| compound | space group | case | method | remark | result | measured |
|---|---|---|---|---|---|---|
| Ca$_2$Zn$_4$AlSi$_3$ | C222, orthorhombic | - | PET-OMat-S (machine-learned potential) | - | lowest optical-branch frequency at the BZ center (negative for an imaginary mode) -86.19 cm^-1 | - |
| BaBiSe$_2$F | P4/nmm, tetragonal | +1.5% [110] uniaxial strain | HSE | - | electron effective mass 0.16 mₑ | - |
| ordered In$_{0.375}$Ga$_{0.625}$As | R3m, rhombohedral | at 1 GPa | GGA-PBEsol | - | cell volume per atom 24 A^3/atom | - |
| SiCl$_3$ | R$\bar{3}$, rhombohedral | applied [1$\bar{1}$00]–[11$\bar{2}$0] shear of +1.5% | DD-r2SCANH | - | calculated smallest valence-to-conduction band gap at the same k-point 8.726 eV | - |
| CdAuP | P63/mmc | - | r²SCAN | - | volumetric mass density 9.486 g/cm³; avg. NN distance r$_{NN}$ 2.648 Å; a-axis lattice constant 4.183 Å; lattice parameter c 7.865 Å; ⟨d⟩ from the Cd site to its 12 NNs 3.114 Å | - |
| HfNb$_2$Mo | Immm, orthorhombic | using the TiNb$_2$Mo cell parameters | WC | - | calculated VBM–CBM gap 0.0 eV | - |
| Pd$_9$CuSn$_2$ | P4/mmm, tetragonal | - | r²SCAN | - | cell volume per atom 15 A^3/atom | - |
| Cu2HPSe4 | P1 | - | SevenNet-0 (machine-learned potential) | - | K$_0$ 30 GPa | - |
| Ba4Sr6CoPd | Pmmm | - | GGA-PBEsol | - | volumetric mass density 3.690 g/cm³; avg. NN distance r$_{NN}$ 3.380 Å; a-axis lattice constant 4.378 Å; cell length b 5.865 Å; lattice parameter c 21.74 Å; ⟨d⟩ from the Co site to its 6 NNs 2.928 Å | - |
| niccolite (nickel arsenide) | - | +3% biaxial strain parallel to (10$\bar{1}$0) | r²SCAN | - | lattice parameter c 5.159 Å; volumetric mass density 7.655 g/cm³; avg. NN distance r$_{NN}$ 2.432 Å; shortest bond length from As to its first coordination sphere 2.432 Å; largest As–ligand distance in the first coordination shell 2.457 Å; lattice strain perpendicular to the (10$\bar{1}$0) planes -2.897 % | unstrained NiAs (hexagonal, P63/mmc): density = 7.57 g/cm³; unstrained NiAs (niccolite, P63/mmc): a = 3.609, c = 5.019 Å |
| Pt$_2$ZnSi$_2$ | C2/m, monoclinic | - | HISS | - | cell volume per atom 16 A^3/atom | - |
| Ce2GeCl2 | P-3m1 | at 4 GPa | MS1 | - | total magnetic moment per atom 0.4 μB per atom | - |
| NaIn$_2$Br$_3$ | Immm, orthorhombic | - | GAM | - | orientationally averaged effective hole mass (harmonic average) 0.666 mₑ; shear modulus (VRH average) 4.84 GPa; Hill-averaged Young's modulus 13.14 GPa; Voigt-Reuss-Hill Poisson ratio ν$_{VRH}$ 0.358; longitudinal acoustic velocity (polycrystalline average) 2.433 km s⁻¹ | - |
| Ru$_3$AlCo$_3$ | R3m, rhombohedral | - | GGA-PBEsol | not the ground state | total magnetic moment per atom 0.5 μB per atom | - |
| K$_2$Ge$_2$Se$_5$ | P2$_1$/c, monoclinic | - | HSE | - | calculated VBM–CBM gap 2.9 eV | - |
| Nb$_2$WReS$_8$ | Pm, monoclinic | - | SG4 | - | N(E) within ~0.4 eV of E$_F$ 0.275 states/eV per atom | - |
| Rb$_2$ZnH$_4$ | I4/mmm, tetragonal | - | DFT-LDA | - | electron effective mass 0.32 mₑ | - |
| Ag$_4$Mg$_5$Tl | P4/mmm, tetragonal | - | SCAN+rVV10 | - | calculated VBM–CBM gap 0.0 eV | - |
| Li$_2$CdGeS$_3$Te | Cm, monoclinic | - | MACE-MPA-0 (machine-learned potential) | - | lowest optical-branch frequency at the BZ center (negative for an imaginary mode) 47.37 cm^-1 | - |
| LiZrPdIn | P-43m | - | mBEEF | - | N(E) within ~0.4 eV of E$_F$ 0.296 states/eV per atom | - |
| Ge$_2$AlTaO$_6$ | R$\bar{3}$, rhombohedral | R$\bar{3}$ chemical order, 0% hetero-pairs | r2SCAN+rVV10 | doubtful: it includes the strain energy of another functional's geometry | total-energy difference E − E(ordered R3) 167.8 meV atom⁻¹ | - |
| Cu$_4$Hg$_2$SnGeSe$_8$ | Amm2, orthorhombic | - | HSE | - | calculated VBM–CBM gap 0.4 eV | - |
| Sr$_2$ZrTaO$_6$ | I4/m, tetragonal | - | GGA-PBEsol | - | formation enthalpy -3.2 eV atom⁻¹ | - |
| AuInGeSe4 | I-4 | - | WC | doubtful: the gap is so narrow that the bands may be inverted | electron effective mass 0.04 mₑ | - |